Simulation summary

Compound & Symmetry & Theory & Remark & Result \\
\hline
Cs$_4$TeS$_5$ & #8 & HSE06 & - & computed E$_{gap}$ 2.26 eV \\
ZrSr$_2$TeO$_6$ & #12 & r2SCAN & without LO-TO splitting & maximum zone-center phonon frequency (no LO-TO splitting) 708 cm^-1 \\
NbTaO$_5$ & #9 & r²SCAN+D4 & - & static ε$_r$ 33.4 \\
Ba₂AsBr & R3̄m & DD-r²SCANH with spin-orbit coupling & - & DD-r²SCANH direct–fundamental gap difference E$_g$,dir − E$_g$ 0.01 eV \\
Bi$_2$Ba$_2$O$_2$S$_3$ & #12 & r2SCAN & - & formation energy from the elements -1.72 eV per atom \\
NaBaSb & Pnma & r²SCAN+rVV10, averaged at 300 K & - & average hole effective mass 0.74 m_0 \\
RbZn2Cl5 & P31m & r2SCAN & - & formation energy from the elements -1.62 eV per atom \\
NbNa$_3$O$_4$ & #12 & r2SCAN & - & volume per atom 11.8 Å³ per atom \\